Simulation summary

- TiTa₃Fe₈ (space group R3m): DFT-r2SCAN μ_0M_s 1.13 T, spin polarisation P(EF) 23 %
- CoSeI (space group Pmmn): r²SCAN+rVV10 μ_0M_s 0.014 T, spin polarisation P(EF) 30 %
- Ba₄Sr₂Ca₃ (space group C2/m): DFT-r2SCAN μ_0M_s 0.003 T, spin polarisation P(EF) -44 %
- Ca4NiZn (space group C2/c): DFT-r2SCAN μ_0M_s 0.016 T, spin polarisation P(EF) 2 %